Computed values

Q: What does r²SCAN give for a neutral O interstitial defect in TaCr<sub>3</sub>Al<sub>2</sub>C<sub>2</sub> (P3m1) (32-atom supercell) (remark: doubtful: the average over energy may be far from the value at the Fermi level itself, and can even change the other way)?
A: The near-Fermi-level density of states (DOS, window half-width ≈ 0.4 eV) is 0.647 states/eV per atom.

Task: estimate the GGA-PBEsol result for Mn incorporated on the Ni sublattice (next to 12 Ni) in Pd<sub>3</sub>Ni<sub>5</sub> (R-3m) (20% Mn substitution).
Answer: near-Fermi-level density of states (DOS, window half-width ≈ 0.4 eV) 1.461 states/eV per atom, electron spin polarization in an energy window around E<sub>F</sub> -34.95 %, net magnetic moment of the simulation cell (spin only) 6.492 Bohr magnetons and largest local spin magnetic moment μ<sub>spin</sub> 2.894 Bohr magnetons

Q: What does HSE give for Au<sub>3</sub>Cu<sub>12</sub>Zn<sub>10</sub>Ag<sub>2</sub> (Fmm2) (intermediate pair)?
A: The near-Fermi-level density of states (DOS, window half-width ≈ 0.4 eV) is 0.248 states/eV per atom.

Task: estimate the r2SCAN+SOC result for TaW<sub>5</sub>Mo<sub>2</sub> (I4/mmm).
Answer: near-Fermi-level density of states (DOS, window half-width ≈ 0.4 eV) 0.396 states/eV per atom

Task: estimate the PBEsol+SOC result for Au incorporated on the Ti sublattice in Ti<sub>2</sub>ZnN MAX phase (6.25% Au substitution).
Answer: near-Fermi-level density of states (DOS, window half-width ≈ 0.4 eV) 0.535 states/eV per atom

Task: estimate the BEEF-vdW result for a neutral In interstitial in Au<sub>3</sub>In<sub>4</sub>Sb<sub>2</sub> (P3m1) (36-atom supercell).
Answer: near-Fermi-level density of states (DOS, window half-width ≈ 0.4 eV) 0.348 states/eV per atom

Q: What does r²SCAN give for neutral antisite Ta on the Al sublattice (site 3 of 6) in TaNb<sub>3</sub>Al<sub>12</sub> (P2/m) (32-atom supercell)?
A: The near-Fermi-level density of states (DOS, window half-width ≈ 0.4 eV) is 0.252 states/eV per atom.

Q: What does GGA-PBEsol give for P incorporated on the Se sublattice (next to 3 In) in In<sub>4</sub>SnSe<sub>8</sub> (R3m) (sublattice concentration 1/16)?
A: The near-Fermi-level density of states (DOS, window half-width ≈ 0.4 eV) is 0.332 states/eV per atom.

Task: estimate the vdW-DF-cx result for a neutral missing Ge atom in Sn<sub>4</sub>GeSi<sub>3</sub> (P1) (32-atom supercell).
Answer: near-Fermi-level density of states (DOS, window half-width ≈ 0.4 eV) 0.204 states/eV per atom

Q: What does r²SCAN give for Zr<sub>3</sub>Nb<sub>3</sub>C<sub>2</sub>N<sub>4</sub> (P4mm)?
A: The near-Fermi-level density of states (DOS, window half-width ≈ 0.4 eV) is 0.346 states/eV per atom.

Q: What does GGA-PBEsol give for a neutral missing Cu atom (site 1 of 2) in YbCu<sub>2</sub> (P6<sub>3</sub>/mmc) (36-atom supercell) (remark: doubtful: the average over energy may be far from the value at the Fermi level itself, and can even change the other way)?
A: The near-Fermi-level density of states (DOS, window half-width ≈ 0.4 eV) is 2.978 states/eV per atom.

Q: What does GGA-PBEsol give for Pd<sub>5</sub>Se<sub>2</sub> (C2/c)?
A: The near-Fermi-level density of states (DOS, window half-width ≈ 0.4 eV) is 0.653 states/eV per atom, the G<sub>H</sub> is 28.79 GPa, the E<sub>Hill</sub> is 81.21 GPa, the polycrystalline Poisson's ratio ν (Hill average) is 0.410, the longitudinal sound speed in the polycrystalline material is 4.284 km s⁻¹ and the v<sub>t</sub> (polycrystal) is 1.669 km s⁻¹.

Task: estimate the GGA-PBEsol result for ReWCr<sub>10</sub> (P-1).
Answer: near-Fermi-level density of states (DOS, window half-width ≈ 0.4 eV) 0.873 states/eV per atom, G<sub>H</sub> 134.6 GPa, E<sub>Hill</sub> 350.1 GPa, highest phonon frequency at q = 0 for the cell used in the calculation 343.4 cm-1, enthalpy of mixing ΔH<sub>mix</sub> from the C2/m end members WCr<sub>5</sub> and ReCr<sub>5</sub> -1.700 meV atom⁻¹ and polycrystalline Poisson's ratio ν (Hill average) 0.301

Task: estimate the BEEF-vdW result for Co incorporated on the Pd sublattice in Nb<sub>2</sub>MnPd (P4/mmm) (sublattice concentration 1/8).
Answer: near-Fermi-level density of states (DOS, window half-width ≈ 0.4 eV) 0.892 states/eV per atom

Q: What does r2SCAN+SOC give for Zr<sub>4</sub>V<sub>8</sub>W<sub>4</sub>CN<sub>7</sub> (Fmm2)?
A: The near-Fermi-level density of states (DOS, window half-width ≈ 0.4 eV) is 0.464 states/eV per atom.

Q: What does SOGGA give for Mg<sub>5</sub>Ni (P-62m)?
A: The near-Fermi-level density of states (DOS, window half-width ≈ 0.4 eV) is 0.439 states/eV per atom.

Q: What does HSE give for neutral antisite W on the Al sublattice (next to 6 Al and 6 V) in V<sub>3</sub>WAl<sub>2</sub>C<sub>2</sub> (P3m1) (32-atom supercell)?
A: The near-Fermi-level density of states (DOS, window half-width ≈ 0.4 eV) is 0.428 states/eV per atom.

Task: estimate the HSE result for neutral antisite Ta on the Hf sublattice in Hf<sub>2</sub>TaNb<sub>3</sub>C<sub>6</sub> (P-3m1) (36-atom supercell).
Answer: near-Fermi-level density of states (DOS, window half-width ≈ 0.4 eV) 0.264 states/eV per atom

Task: estimate the GGA-PBEsol result for a neutral missing Ca atom in CaRh<sub>2</sub>Ge<sub>2</sub> (P4/nmm) (30-atom supercell).
Answer: near-Fermi-level density of states (DOS, window half-width ≈ 0.4 eV) 0.452 states/eV per atom

Task: estimate the r2SCAN-L result for Tl<sub>2</sub>Fe<sub>3</sub>S<sub>4</sub> (C2/m).
Answer: near-Fermi-level density of states (DOS, window half-width ≈ 0.4 eV) 0.765 states/eV per atom

Q: What does r2SCAN+SOC give for Au<sub>4</sub>Zn<sub>3</sub>In (P4/mmm)?
A: The near-Fermi-level density of states (DOS, window half-width ≈ 0.4 eV) is 0.231 states/eV per atom.

Q: What does BEEF-vdW give for Nb<sub>4</sub>Se<sub>3</sub>S<sub>3</sub> (Pm)?
A: The near-Fermi-level density of states (DOS, window half-width ≈ 0.4 eV) is 0.495 states/eV per atom.

Q: What does r2SCAN+rVV10 give for Cr incorporated on the Si sublattice in Zr<sub>2</sub>Si (I4/mcm) (sublattice concentration 1/8)?
A: The near-Fermi-level density of states (DOS, window half-width ≈ 0.4 eV) is 0.763 states/eV per atom.

Task: estimate the r2SCAN+rVV10+SOC result for a neutral missing La atom in CaLa<sub>2</sub>SnN (P4/mmm) (30-atom supercell).
Answer: near-Fermi-level density of states (DOS, window half-width ≈ 0.4 eV) 0.335 states/eV per atom